Simulation summary

Calculations on Fe7Pb (I4/mmm) with HISS yield a calculated energy band gap of 0.00 eV.

Calculations on C9H8BrNO (P-1) (at 6 GPa) with GLLB-SC yield a calculated energy band gap of 4.14 eV.

Calculations on NbS (P4/nmm) with HSE06 yield a calculated energy band gap of 0.00 eV.

Calculations on Mg7Se5Te2 (R3m) (+2% uniaxial strain along [11-20], other dimensions held) with HSE06 yield a calculated energy band gap of 2.37 eV.

With LDA, we obtain for AuCuGaAl (#216) (on the lattice of NiCuGaAl) a calculated energy band gap of 0.00 eV.

Calculations on CaSnSb$_{2}$O$_{8}$ (#65) with HSE06 yield a calculated energy band gap of 2.48 eV.

With HSE06, we obtain for Ga$_{4}$In$_{3}$P$_{5}$As$_{2}$ (#160) (+1.5% biaxial strain in the (0001) plane) a calculated energy band gap of 0.94 eV.

With PBEsol, we obtain for BaAlAsPO$_{8}$ (#156) (+3.6% shear strain between [1-100] and [0001]) a calculated energy band gap of 0.00 eV.